Computed values

Compound, Space group, System, Method, Remark, Result
a-SiO₂ with 4.1 F atoms/nm², -, "etch step (*O)2SiF2 + CF3(g) → (*O)SiF2(CF3) + *O• (CF3• breaking the Si-O back bond, from the Si side), initial bond lengths of one Si at the site: Si–F 1.56, 1.58 Å and Si–O 1.60, 1.61 Å, 1.61 Å bond cleaved, 1.45 nm² cell", rev-vdW-DF2//r2SCAN+rVV10, "not checked against measurements; one patch of a glass that a learned potential made; one site of one small amorphous model; the surface is metastable, as it has a lower form", "adsorption energy ΔE_ads of the unreacted species (more negative = more strongly bound) -0.12 eV; energy of reaction (infinitely separated reactants to product) 2.43 eV; reaction energy E_rxn of product formation at the best site located, referenced to infinitely separated reactants 2.22 eV"
amorphous In-Ga-Zn oxide (In:Ga:Zn = 2:1:1), -, "O atom (bonded to 2 In and 2 Zn at 1.97 to 2.24 Å), defect-free, quenched sample 1", LAK on r2SCAN geometries, "such values missed their lab check; a learned potential made the glass; the sign means little, as η is near 1", electric quadrupole coupling constant C_Q of the O-17 nucleus -1.77 MHz
SiCl₂CH₂CHCH₂ on the Si-terminated (111) surface of NiSi₂, -, -, r2SCAN+rVV10//rev-vdW-DF2, the same calculation in rev-vdW-DF2 missed its lab check, formation energy w.r.t. CH₄(g) + SiH₄(g) + HCl(g) + H₂(g) -0.20 eV
bare Co(0001) surface relative to amorphous HfO₂ with 6.7 OH nm⁻², -, "initial uptake of tetrakis(dimethylamido)hafnium after the inhibitor acetylacetone (enol) (100 Pa; a full layer wherever it stays), under 10 Pa of precursor", transition-state theory on rev-vdW-DF2//r2SCAN+rVV10 (no better than guessing on published processes), "this method missed its lab check on sticking probabilities; first steps on ideal surfaces, not a film's selectivity; one patch of a glass that a learned potential made; the limits are for a further step that takes 1 s or no time; this approach missed its lab check on selectivity; uptake on Co(0001) is rough; uptake on HfO2 may be too low", "lower bound on the uptake rate on Co(0001) relative to that on HfO₂ at 150 °C, as log10 -5.8; lower bound on the uptake rate on Co(0001) relative to that on HfO₂ at 250 °C, as log10 -4.5; upper limit of the common logarithm of the uptake rate on Co(0001) divided by that on HfO₂, 150 °C 0.4; upper limit of the common logarithm of the uptake rate on Co(0001) divided by that on HfO₂, 250 °C 3.2"
free-standing (01-11) film of 6 cation layers cut from hexagonal (P-3m1) La2O3, -, "2×1 slab with NH₃ adsorbed on both sides, 1 per 55 Å² on each, indexed to a 3.9 × 3.9 × 6.1 Å cell", r2SCAN+rVV10, not checked against measurements; sensitive to the arrangement of H, "magnitude of the vacuum-level step across the film 0.00 eV; IE shift vs. bare film (from bulk Ev, avg. of both faces) -0.09 eV"
S at the Σ5 (210)[001] symmetric tilt grain boundary in bcc Mo, -, 1.13 solute atoms per nm², DFT (r2SCAN), this method missed its lab check, "segregation energy at the most stable site, relative to the most stable site in bulk Mo (negative = bound) -2.70 eV"
hydroxylated m-ZrO₂(1̄11) with 4.5 bridging OH groups per nm², -, "reaction OH* + MeSO3H → O3SMe* + H2O (surface group's replacement), 1.33 nm² slab cell", HSE06-D3(BJ)//r2SCAN+rVV10, not checked against measurements; the product isn't quite the equation's, "reaction energy from separated reactants to separated products -1.90 eV; reaction energy to the adsorbed product state, referenced to the separated reactants, before desorption -2.21 eV; E_des (product) 0.32 eV"
Li + Li system (two neutral atoms in free space), -, "lowest electronic state found, classical scattering by the repulsive part of the potential, Li striking Li at rest, by laboratory energy", scalar-relativistic r2SCAN, not checked against measurements, nuclear stopping cross-section εn at an incident energy of 200 eV 60.6 eV Å²; nuclear stopping cross-section εn at an incident energy of 600 eV 63.6 eV Å²; nuclear stopping cross-section εn at an incident energy of 2000 eV 49.0 eV Å²
amorphous InGaZnO4 (cooled at 3 K/ps), -, "In atom (bonded to 6 O at 2.10 to 2.25 Å), defect-free, quenched sample 3", DFT (r2SCAN), "such values missed their lab check, which had only other elements; a learned potential made the glass", ¹¹⁵In quadrupolar coupling constant C_Q -200 MHz; electric-field-gradient (EFG) asymmetry η 0.73
gas-phase dissociative ionization e⁻ + ZrMeCl2 → ZrMeCl + Cl⁺ + 2 e⁻, -, -, B2GP-PLYP-D3(BJ)//ωB97X-D3(BJ), not checked against measurements; a ground state's spin is unsure, thermochemical threshold at 0 K 18.31 eV
amorphous InGaZnO_x (In/Ga/Zn molar ratio 2/2/1), -, "In atom (bonded to 5 O at 2.04 to 2.19 Å), sample 6, generated by quenching, no defect introduced", HSE06 on r2SCAN geometries, "such values missed their lab check, which had only other elements; a learned potential made the glass; the sign means little, as η is near 1", ¹¹⁵In quadrupolar coupling constant C_Q -239 MHz
unsupported 6-cation-layer (001) slab cleaved from ferroelectric o-HfO₂ (Pca21), -, "without surface passivation, polar axis along [001], surfaces designated by the film's polarization as cut", r2SCAN+rVV10, "not checked against measurements; the film left that phase as it relaxed, and what it became depends on the search; the k-mesh can miss a band edge", ionization potential (IP) on the positive-polarization side 7.43 eV; ionization energy (IE) at the face with negative polarization charge 7.43 eV; Eea (positively polarised face) 3.20 eV; χ (P⁻ surface) 3.20 eV; calculated bandgap energy (counting any surface states) 4.22 eV
gas-phase reaction [GaH2(SH)]2 → 2 GaH2(SH), -, -, r2SCAN-D4//PBE0-D3(BJ), not checked against measurements, ΔH_diss(298 K) 128.3 kJ mol⁻¹
gaseous Sn(OH)(Me-amd), -, "name: (N,N'-dimethylacetamidinato)(hydroxo)tin", ωB97M-V//ωB97X-D3(BJ), -, N 2p AO contribution to the ionized MO (vertical ionization) 86 %; H 1s AO contribution to the ionized MO (vertical ionization) 10 %; RMS radius of the orbital vacated by vertical ionization 1.8 Å
clean (111) surface of copper, -, "O atom (in OS; bonded to S, and to Cu of the surface) of reacted SOCl2 (split into OS (on Cu) and 2 × Cl (on Cu)), surface coverage 1.14 nm⁻²", r2SCAN ΔSCF on r2SCAN+rVV10 geometries, not checked against measurements; other products may be lower, "ΔBE(O 1s) vs. O bonded to S in SOCl₂(g) (adsorbate-free surface work function Φ added) -4.85 eV; initial-state contribution to the O 1s core-level shift relative to O bonded to S in gas-phase SOCl₂, with the work function of the adsorbate-free surface added -1.20 eV; final-state component ΔE_final of the O 1s shift from O bonded to S in SOCl₂ gas, after addition of the work function of the surface without adsorbate -3.65 eV"
the reaction SiN(C(CH3)(NCH3))(CH3)* → Me-amd* + Si* on Si-terminated IrSi(011) (axes b < a < c), -, "Me-amd: N,N'-dimethylacetamidinate", harmonic transition-state theory on rev-vdW-DF2, this method missed its lab check on barriers, lg(k_fwd/s⁻¹) at 200 °C 3.2; lg(k_fwd/s⁻¹) at 300 °C 4.9; lg(k_fwd/s⁻¹) at 400 °C 6.2; log10 of the reverse reaction rate per site in s⁻¹ at unit coverages and 300 °C 7.6
an isolated pair of neutral Co and Hg atoms, -, "lowest electronic state found, relative to the separate atoms", scalar-relativistic CCSD(T), not checked against measurements, V(r = 0.8 Å) 454.9 eV; V(r = 1.2 Å) 75.41 eV; V(r = 1.3 Å) 49.86 eV; V(r = 1.4 Å) 33.14 eV; V(r = 1.6 Å) 14.51 eV; V(r = 1.8 Å) 6.185 eV
rutile TiO2, P42/mnm, "F on O's site, charge 0, spin 1/2, about Cs symmetry, nucleus: Ti with 6 O at 1.88 to 2.01 Å, 2.84 Å from the atom with the most spin", DD-PBE0 on HSE06 geometries, "hardly checked against measurements for such a metal; much of the isotropic part may be the PAW potential's error; the orbital term is left out, and may be large", A_iso(⁴⁷Ti) 4.58 MHz
Si, -, "N_Si-V_Si, lowest formation energy configuration for each q", DD-r2SCAN, -, (+/0) CTL above the VBM 0.17 eV; linear pressure coefficient of ε(+1/0) − E_VBM -31 meV/GPa; pressure derivative of the (+1/0) level depth below the conduction-band minimum 14 meV/GPa
"Al₂O₃(0001) (α phase, clean surface)", -, "Si atom (bonded to 4 F, and to O of the surface) of intact adsorbed SiF4, surface coverage 0.73 nm⁻²", r2SCAN+rVV10, "partly dissociated, with a bond stretched by over 18%; a bond of the surface opens", min. Si-F bond distance 1.57 Å; maximum bond distance r_max(Si–F) 1.89 Å; Si–O bond length to the surface 1.66 Å; Δz above the uppermost heavy atom of the adsorbate-free surface 1.9 Å
Cl at the [11̄0]-tilt Σ11 (113) symmetric grain boundary in fcc Rh, -, "on Rh sites, solute coverage 1.19 atoms/nm²", r2SCAN + Landauer transport, this method missed its lab check on pure metals' clean boundaries; may not be converged, added area-specific resistance vs. the undoped boundary 0.049 fΩ m²; specific resistance (resistance × area) 0.243 fΩ m²; mean probability of electron backscattering at the interface 36.5 %; Landauer conductance per unit area 1.500 ×10¹⁵ S/m²
interstitial H near the interface of amorphous HfO2 on amorphous In3GaZn2O8, -, "3.6 Å into the amorphous In3GaZn2O8 from interface 2, bonded to 1 O at charge +1, bonded to 1 Ga + 1 In at charge -1", HISS, one site in one model; shallow levels aren't counted, charge state stable throughout the band gap of amorphous In₃GaZn₂O₈ 1 e
β-Si₃N₄(0001) covered with NH₂ (6.0 nm⁻²) and NH (6.0 nm⁻²), -, "band of the C-C stretch of CH3 bonded to C (mixed with the rock of CH3 bonded to C; one mode per cell) at the reacting site after the step N-H* + Hf(NEtMe)4 → N-Hf(NEtMe)3* + HNEtMe, lateral cell size 1.5 nm²", r2SCAN+rVV10, the product may have lower forms, average length of the bonds undergoing the stretching vibration 1.530 Å; Cartesian force constant of the bonded pair projected onto the bond axis 16.8 eV/Å²; relative contribution of the named vibration to the band 27 %
bare Ru(0001), -, "reaction HfCp(NMe2)3 → C11H22HfN3* + H* (by C-H scission; HfCp(NMe2)3 = (cyclopentadienyl)tris(dimethylamido)hafnium) at a full inhibitor layer of butanoic acid (bound by nPrCOOH → C4H7O2* + ½ H2; 6.3 per nm²), 1.57 nm² cell, gas at 10 Pa", transition-state theory on rev-vdW-DF2//r2SCAN+rVV10, "not checked against measurements; a surface atom is drawn up, over an unknown barrier; from a constrained structure, not a true saddle; with estimated vibrations", "common logarithm of the forward reaction rate coefficient (per second, from the adsorbed state) at 250 °C -68.9"